r2SCAN+rVV10 gives I-42d CuAlS2 (110) deposited on R3m GeTe (11-20) an ideal work of separation of 0.355 J/m2, a minimum atom–atom distance between film and substrate of 2.63 angstrom and a dipole potential step across the interface of 0.872 eV.
r2SCAN+rVV10 with HSE06 band edges gives the 2D heterostructure BN/BiOBr (remark: this method failed a lab check: barrier for holes) a valence band discontinuity ΔE_v (positive if higher in BiOBr) of -1.27 eV.
r2SCAN+rVV10 gives P-6m2 WN (0001) deposited on Pc Ag2ZnSiS4 (010) (remark: this method failed a lab check: work of separation) an ideal work of separation of 2.27 J/m2.
r2SCAN+rVV10 predicts that Fm-3m HoAs (100) deposited on C2/c Y2SiO5 (10-1) has a minimum atom–atom distance between film and substrate of 2.21 angstrom and a dipole potential step across the interface of 1.06 eV.
r2SCAN+rVV10 gives bilayer black P a W_sep of 0.380 J/m2, an interlayer shear stiffness of 16.3 GPa/nm and a vertical distance between the layers' facing surface atoms of 3.24 angstrom.
r2SCAN with HSE06 band edges predicts that Au3Pt on top of a-Al2O3 (remark: a learned potential made the glass; doubtful) has a p-type SBH of 3.17 eV.
r2SCAN+rVV10 predicts that F-43m CdTe (110) deposited on Fd-3m Si (110) has an ideal work of separation of 1.30 J/m2, a minimum atom–atom distance between film and substrate of 2.48 angstrom and a dipole potential step across the interface of -0.691 eV.
r2SCAN+rVV10 with HSE06 band edges gives I-42d ZnCN2(100) on P63mc BeO(10-10) a valence band discontinuity ΔE_v (positive if higher in ZnCN2) of 1.17 eV and a conduction band discontinuity ΔE_c (positive if higher in ZnCN2) of -3.51 eV.